{"compound": "Sn3Pt2Se10", "space_group": "P-3m1", "system": "+1% biaxial strain parallel to (0001)", "method": "rev-vdW-DF2", "cell volume per atom [Å3/atom]": 23.9}
{"compound": "MoIrCo6", "space_group": "P4/mmm", "method": "PET-OMat-S (machine-learned potential)", "cell volume per atom [Å3/atom]": 11.6}